Ag<sub>2</sub>SbBS<sub>4</sub> (space group Pmn2<sub>1</sub>, #31) | DFT-r2SCAN (remark: signs depend on the cell's orientation) | d<sub>15</sub> 45.9 pC/N | d<sub>24</sub> -39.0 pC/N | d<sub>31</sub> 0.8 pC/N | d<sub>32</sub> -3.8 pC/N | d<sub>33</sub> 3.7 pC/N
BiNa<sub>3</sub>O<sub>3</sub> (space group I-43m, #217) | DFT-r2SCAN (remark: signs depend on the cell's orientation) | d<sub>14</sub> -0.6 pC/N
Mg<sub>4</sub>Te<sub>3</sub>Se (space group R3m, #160) | r2SCAN+rVV10 and r2SCAN (remark: signs depend on the cell's orientation) | d<sub>15</sub> 5.0 pC/N | d<sub>22</sub> -3.0 pC/N | d<sub>31</sub> 2.3 pC/N | d<sub>33</sub> -4.9 pC/N
Cd<sub>3</sub>TeS<sub>2</sub> (space group Fdd2, #43) | r2SCAN+rVV10 and r2SCAN (remark: signs depend on the cell's orientation) | d<sub>15</sub> -10.6 pC/N | d<sub>24</sub> 10.8 pC/N | d<sub>31</sub> -5.1 pC/N | d<sub>32</sub> 5.2 pC/N | d<sub>33</sub> 0.2 pC/N